compound; symmetry; case; functional; result
NiSi; No. 62; randomly distributed substitutional Co on Ni sites, 3.1 defects per 100 lattice sites, i.e. 6% of the Ni sublattice; GGA-PBEsol; "typical Co–Co nearest-neighbor distance 4.13 Å; typical nearest-neighbor distance from Co to Ni 2.66 Å; typical nearest-neighbor distance from Co to Si 2.24 Å; typical Ni–Ni nearest-neighbor distance 2.65 Å; typical nearest-neighbor distance from Ni to Si 2.26 Å; typical Si–Si nearest-neighbor distance 2.64 Å"
CoSi2; No. 225; randomly distributed substitutional Co on Si sites, 9% Si-site defects, equivalent to 5.8 in every 100 lattice sites, spins initialized ferromagnetically; GGA-PBEsol; "typical Co–Co nearest-neighbor distance 2.29 Å; typical nearest-neighbor distance from Co to Si 2.28 Å; typical Si–Si nearest-neighbor distance 2.64 Å"